Computed values

crystal; space group; case; functional; remark; result
the gas-phase dissociative ionization e⁻ + MnMe → Mn + CH3⁺ + 2 e⁻; -; -; ωB97M-V//ωB97X-D3(BJ); "not checked against measurements; a ground state's spin is unsure"; thermochemical threshold energy at 0 K 10.92 eV
gas-phase dissociative ionization e⁻ + GeMe(NH2) → Ge(NH2)⁺ + CH3 + 2 e⁻; -; -; PBE0-D3(BJ)//ωB97X-D3(BJ); not checked against measurements; thermochemical threshold energy at 0 K 9.57 eV
AlMe2Cl adsorbed on bare diamond(100), with symmetric dimers (2×1); -; coverage 0.99 per nm², reacted: split into AlCH2Cl (on C), CH3 (on C) and H (on C), 1 Al-C and 1 C-H bonds opened; ωB97M-V//r2SCAN+rVV10; "the same calculation in r2SCAN+rVV10 missed its lab check; counts from the monomer, though the vapour can be largely dimers; other products may be lower"; reactive adsorption energy from the gas (negative if exothermic) -7.09 eV
alpha-GaN; -; Pt_Ga; DD-RSH-CAM; "spin-orbit coupling matters here, and is left out; less sure for a partly filled d or f shell; a charge may not be stable"; "transition level above valence band (+3/+2) 0.16 eV; transition level below conduction band (+3/+2) 3.48 eV; transition level above valence band (-1/-2) 3.48 eV; transition level below conduction band (-1/-2) 0.16 eV"
In-Ga-Zn oxide (amorphous, 5:1:6 metal atomic ratio); -; "Zn atom (bonded to 4 O; 3.16 Å from the defect) at an O vacancy holding two H (charge 0; as two H on metals; the missing O was bonded to 3 In; nearest metals In at 2.0 Å, In at 2.4 Å, In at 2.5 Å, In at 2.6 Å and In at 3.1 Å)"; LAK on r2SCAN geometries; "such values missed their lab check; a learned potential made the glass; includes a lasting rearrangement of the glass"; quadrupole coupling C_Q of ⁶⁷Zn -11.0 MHz
Zr-doped ZnO (P63mc, 2.08% of Zn sites substituted, 8.8×10²⁰ cm⁻³); -; periodic dopants in the neutral charge state, lattice vectors of the r2SCAN-relaxed undoped host, spin-orbit effects omitted; TASK on r2SCAN geometries; not checked against measurements; "shift of the valence band edge on doping (aligned at the host's cores) -0.005 eV; spectral weight kept by the valence band edge 86 %; share of the valence band edge on Zr 0.1 %; shift of the conduction band edge on doping (aligned at the host's cores) -0.084 eV; spectral weight kept by the conduction band edge 98 %; share of the conduction band edge on Zr 0.8 %"
InGaZnO₄; No. 10; Si_Ga-V_O, Ga and Zn arranged in rows, +1 charge state, slightly distorted from Cs to C1 symmetry; PBEsol at r2SCAN's lattice; -; mean distance from Si to 4 O neighbours (for the defect's Si) 1.656 Å
amorphous SiO₂ surface with an OH density of 4.1 nm⁻²; -; "(ethylcyclopentadienyl)(pyrrolyl)ruthenium adsorbed on a full inhibitor layer of acetic acid (bound by AcOH + OH* → C2H3O2* + H2O; 3.4 per nm²), 1.45 nm² supercell, gas pressure 10 Pa"; transition-state theory on rev-vdW-DF2//r2SCAN+rVV10; "not checked against measurements; one patch of a glass that a learned potential made; the slab has a lower form; with estimated vibrations"; log10 of the equilibrium fractional coverage by the intact molecule, ignoring reactions (250 °C) -8.8
HfO₂; No. 29; Agᵢ, most stable configuration on the diffusion path; r2SCAN meta-GGA; "a rival form or path lies close; not checked against measurements"; "relaxation volume (charge +1, Fermi level at the valence band top) 17.6 Å³; relaxation volume (charge +1, Fermi level at the conduction band bottom) 19.3 Å³"
the gas-phase reaction GeH3(tBu) → GeH4 + Me2C=CH2; -; -; ωB97M-V//PBE0-D3(BJ); not checked against measurements; "activation enthalpy at 298 K (one step) 397.4 kJ/mol; Gibbs energy of activation at 298 K and 1 bar (one step) 396 kJ/mol; Gibbs energy of activation at 500 K and 1 bar (one step) 396 kJ/mol; Gibbs energy of activation at 700 K and 1 bar (one step) 395 kJ/mol"
HCl-induced splitting of GeCl₂(OH)-OGeH₃ (GeO₂ model cluster) at its Ge–O bond under aqueous conditions; -; associative mechanism, 3 additional explicit waters, preformed etchant complex at 1 mol/L; ωB97M-V/SMD//B3LYP-D4; this method missed its lab check; "gas-phase electronic part of the Gibbs energy barrier at 25 °C -93.8 kJ/mol; continuum solvation part of the Gibbs energy barrier at 25 °C 75.3 kJ/mol; zero-point part of the Gibbs energy barrier at 25 °C 6.3 kJ/mol; thermal enthalpy part of the Gibbs energy barrier at 25 °C 3.8 kJ/mol; entropic (-TΔS) part of the Gibbs energy barrier at 25 °C 46.7 kJ/mol"
gaseous WCl3Br; -; name: bromotrichlorotungsten; ωB97X-D3(BJ); -; "Hirshfeld charge on the W atom 0.45 e; Hirshfeld charge on each Cl atom -0.12 e; Hirshfeld charge on the Br atom -0.10 e; Hirshfeld spin population on the W atom 1.49; Hirshfeld spin population on each Cl atom 0.13; Hirshfeld spin population on the Br atom 0.14"
insertion AlF₃(g) + SiCl₂(g) → Al(SiCl₂F)F₂(g); -; -; ωB97X-D3(BJ); -; "Al-F distance (broken bond, in the product) 3.35 Å; Al-F Mayer bond order (broken bond, in the product) 0.02; Al-Si distance (new bond in the product) 2.42 Å; Al-Si Mayer bond order (new bond in the product) 0.90; Si-F distance (new bond in the product) 1.59 Å; Si-F Mayer bond order (new bond in the product) 1.15"
gas-phase dissociative ionization e⁻ + HfCp(NMe2)2 → HfCp(NMe2) + NMe2⁺ + 2 e⁻; -; -; r2SCAN-D4//ωB97X-D3(BJ); "not checked against measurements; a ground state's spin is unsure; the ion is taken intact, though it has a lower isomer"; thermochemical threshold energy at 0 K 12.52 eV
bare (110) face of tungsten; -; "reaction C5H13O2Si* + H2O → C5H14O2Si + OH* at a full inhibitor layer of trimethoxy(propyl)silane (bound by Si(nPr)(OMe)3 → SiC5H13O2* + CH2O* + ½ H2; 2.0 per nm²), 1.48 nm² supercell, gas pressure 10 Pa"; transition-state theory on r2SCAN+rVV10; "this method missed its lab check on layers' densities and losses; a higher saddle may lie on the way; the reference surface relaxed to a lower form"; "Arrhenius activation energy of the reaction from the adsorbed state (250 °C) 0.12 eV; log10 of the prefactor of the reaction from the adsorbed state in s⁻¹ (250 °C) 13.4; log10 of the rate constant of the reaction from the adsorbed state in s⁻¹ (250 °C) 12.2; log10 of the reaction probability per collision (250 °C) -3.0"
P-for-Ru substitution at the CSL interface of RuAl(110) and WC-type TaN(0001) (Ta-terminated); -; areal solute density 1/1.51 nm⁻², commensurate 6:10 surface cells, θ = 24.7°, ε(TaN) = 1.6%, -0.5%; GGA-PBEsol; "not checked against measurements; an idealized interface, with no sites tried inside the TaN; a lower, rearranged form isn't counted"; segregation energy from a substitutional site in bulk RuAl (negative if bound) (most stable site) -1.04 eV